First-principles data

C₇H₈AgN₃O₄ (space group P-1) by r²SCAN+rVV10 => mean Bader charge (Ag) 0.65 e, mean Bader charge (C) 0.24 e, mean Bader charge (O) -0.62 e, mean Bader charge (N) -0.36 e, mean Bader charge (H) 0.16 e